Calculated properties

Crystal  Case  Functional  Remark  ⁶⁷Zn C_Q [MHz]
InGaZnO4 (amorphous, low density, 4.75 g/cm³)  Zn atom (bonded to 3 O at 1.84 to 1.98 Å), quenched sample no. 5, free of defects  r2SCAN with semicore states  such values missed their lab check; a learned potential made the glass  50.4